Computed values

beta-Fe₂O(PO₄), (110) slab, terminated by half a layer of Fe₂O₄, with OP, Fe₂O₄ and OP, pattern: 1 of 2 that end so beneath by r2SCAN => mean in-plane tensile surface stress 0.2 N/m
Ba₂CaWO₆(110) surface (I4/m, #87), terminated by half a layer of Ba, with O beneath by r2SCAN => mean in-plane tensile surface stress -0.1 N/m
C20H28CoNa2O26 (P-1), (110) surface, ending in HO3 over CH5O by r²SCAN+U+rVV10 => mean in-plane tensile surface stress 0.0 N/m
BiMnO3 (Pnma), (100) surface, ending in 2 O over Bi by r2SCAN => mean in-plane tensile surface stress 3.6 N/m